Calculated properties

Crystal; Symmetry; Case; Theory; V/N [A^3/atom]
wurtz-stannite Ag2CdS4Si; -; biaxially strained by -2.4% in the (010) plane; r2SCAN+D3(BJ)+SOC; 21.4
TiVN; P3m1; -; hybrid DFT (HSE06); 11.0